Computed values

Task: estimate the PET-OMat-S (machine-learned potential) result for KTaAs2 in I-42d.
Answer: atomic volume 34.8 Å³ per atom

Q: What does PET-MAD-S 1.6 (machine-learned potential) give for CdZn4SeTe4 in R3m (+2.4% biaxial strain in the (10-10) plane)?
A: The atomic volume is 29.4 Å³ per atom.

Q: What does DFT-PBEsol give for Hf4Cr in I4/m?
A: The atomic volume is 19.3 Å³ per atom.

Task: estimate the r2SCAN-L result for VFeCoZn in F-43m.
Answer: atomic volume 11.4 Å³ per atom

Q: What does DFT (r2SCAN) give for GaAlTe3 in R32?
A: The atomic volume is 27.5 Å³ per atom.

Q: What does DFT (LDA) give for Ir3Ge in I4/mcm?
A: The atomic volume is 14.1 Å³ per atom.

Q: What does DFT (r2SCAN) give for ZrNi2Cd3 in P6/mmm?
A: The atomic volume is 17.7 Å³ per atom.

Task: estimate the rev-vdW-DF2 result for tetraarsenic triselenide in R-3m (pressure: 1.5 GPa).
Answer: atomic volume 22.0 Å³ per atom

Q: What does EAM (force field) give for TiTaMo2 in Pmmm?
A: The atomic volume is 16.6 Å³ per atom.

Q: What does r2SCAN+D3(BJ)-ATM give for InB3Sb2As2 in Amm2 (-1.5% biaxial strain parallel to (001))?
A: The atomic volume is 18.9 Å³ per atom.

Task: estimate the DFT (r2SCAN) result for YCoAl2 in Cmcm (+0.5% uniaxial strain along [100]).
Answer: atomic volume 17.7 Å³ per atom

Task: estimate the PET-MAD-S 1.6 (machine-learned potential) result for BaNiPF in P4/nmm (-0.8% biaxial strain parallel to (001)).
Answer: atomic volume 18.6 Å³ per atom